Simulation summary

HSE06 gives interstitial H in amorphous InGaZnO4 of low density (5.53 g/cm³) (168-atom sample no. 8) (remark: a learned potential made the glass; the activation energy is too high, to judge by measurements) a long-range diffusion barrier relative to the most stable site, q = +1 of 1.57 eV.